Computed values

Calculations on SnSiO4 (Cmmm) (+1.5% biaxial strain in (010), no Poisson relaxation) with PBE yield an electron band mass of 0.23 m₀. Calculations on a sheet of AlPN2 (+0.8% biaxial strain in its plane) with PBE+D4 yield an electron band mass of 0.30 m₀. Calculations on zinc blende GaP ((110) biaxial strain, ε = -1%) with PW91 (remark: doubtful) yield an electron band mass of 0.19 m₀. As measured, unstrained GaP (zincblende, F-43m) has an electron mass of 0.35 m_e (X minimum). Calculations on Sc2PbSnO6 (R3) with PBE yield an electron band mass of 0.81 m₀. With PBE+D3(BJ), we obtain for WMo4S10 (Cm) ((100) biaxial strain, ε = +1%) (remark: doubtful) an electron band mass of 0.65 m₀. With PBE, we obtain for GeSi5 (Pmma) (at 1.5 GPa) (remark: doubtful) an electron band mass of 0.26 m₀. With WC, we obtain for orthorhombic Ba2In2O5 (under uniaxial strain of -1% in the [100] direction) an electron band mass of 0.25 m₀. With PBE, we obtain for LiAgCl2 (R-3m) (under uniaxial strain of -2% in the [0001] direction) an electron band mass of 0.39 m₀. With PBE+D3(BJ), we obtain for CdZnSe2 (P3m1) (under uniaxial strain of +1% in the [0001] direction) an electron band mass of 0.07 m₀. Calculations on Mg3Zn2O5 (I4/mmm) with LDA yield an electron band mass of 0.27 m₀. Calculations on Ca3Ga2O5Cl2 (I4/mmm) with r2SCAN+D3(BJ) yield an electron band mass of 0.42 m₀. Calculations on Al4B4N7As (Pmm2) with r2SCAN+D3(BJ) (remark: doubtful) yield an electron band mass of 1.57 m₀. Calculations on a two-dimensional structure of GeSe with WC (remark: doubtful) yield an electron band mass of 0.20 m₀. Calculations on SnTi2O6 (C2) with PBEsol (remark: doubtful) yield an electron band mass of 2.13 m₀. Calculations on CaSeO4 (Cmcm) with r2SCAN yield an electron band mass of 0.59 m₀. Calculations on SnSSe (Cc) with GLLB-SC yield an electron band mass of 0.35 m₀. Calculations on PbCaTi2O6 (I-42m) with WC (remark: doubtful) yield an electron band mass of 0.78 m₀. Calculations on cubic CsPbBr3 ((001) biaxial strain, ε = +1.5%) with PBEsol yield an electron band mass of 0.19 m₀. Calculations on RbGaH4 (I-4m2) with r2SCAN yield an electron band mass of 0.39 m₀. With PBEsol, we obtain for Ca2MgZn3O6 (R3) ((0001) biaxial strain, ε = -2%) an electron band mass of 0.26 m₀. With GLLB-SC, we obtain for NaLiSe (F-43m) an electron band mass of 0.32 m₀. With PBE, we obtain for a two-dimensional structure of Sn2NBr an electron band mass of 0.25 m₀. With vdW-DF2, we obtain for Zn2TiSnO6 (R3) (uniaxial ε_[0001] = +1.5%, ε⊥ = 0) an electron band mass of 1.25 m₀. With mBJ, we obtain for ScIn3N4 (Pm) an electron band mass of 0.24 m₀.